Computed values

Ga4BSb5 [Imm2] by GGA-PBEsol → minimum optical phonon frequency ω_min at the Γ point (imaginary modes negative) 46.08 1/cm
MgAl₂Se₄ [I-42m, tetragonal], biaxially strained by +1.5% in the (001) plane by r²SCAN → minimum optical phonon frequency ω_min at the Γ point (imaginary modes negative) 95.61 1/cm, ⟨ε∞⟩ 4.942, polarization-averaged long-wavelength refractive index 2.223, Δn (ne − no) -0.082
ordered MgS₀.₅Te₀.₅ [I-42d, tetragonal], at 3 GPa by GGA-PBEsol → calculated direct gap Eg,dir 2.648 eV
Cd6HfO8 [Fm-3m], on the lattice of Ca6HfO8 by HSE06 (remark: without LO-TO splitting) → top zone-centre optical mode 600 1/cm
Au₂HgSnSeTe₃ [Cm, monoclinic] by PET-OMAD-S (machine-learned potential) → atomic volume 31.2 Å³/atom
NaMgAgF₆ [P312, trigonal] by r²SCAN (remark: doubtful: a missing or small moment may come from starting with too little spin, or none) → electronic density of states near the Fermi level (within about 0.2 eV) 1.127 states/eV per atom
AlBiSe [P21/m], -2.4% uniaxial strain along [010] by r2SCAN+D3(BJ) (remark: without LO-TO splitting) → top zone-centre optical mode 399 1/cm
PtAg₃ [Pm-3m, cubic], at 2 GPa by vdW-DF2 (remark: without LO-TO splitting) → top zone-centre optical mode 160 1/cm